Calculated properties

r2SCAN+rVV10 gives a freestanding HfO2 membrane with (011) faces and 8 cation layers, derived from the polar oIII polymorph (Pca2_1) (polar axis [001], F-substituted surfaces, 2 O per 37 Å² on each face exchanged for 2 F apiece) (remark: not checked against measurements; includes the effect of the field from its faces' net charge) a half the slab's total excess 2D stress along the 5.22 Å lattice vector (tensile positive) of -1.61 N/m, a surface excess stress per side of the slab, at right angles to the 5.22 Å cell axis (negative if compressive) of -1.79 N/m and a magnitude of the shear component of the excess stress per face along the 5.22 Å axis of 0.09 N/m.